DFT results

Compound, Space group, Functional, Volume [Å3/atom]
Co1 Ga1 N2, I-42d, r2SCAN, 11.0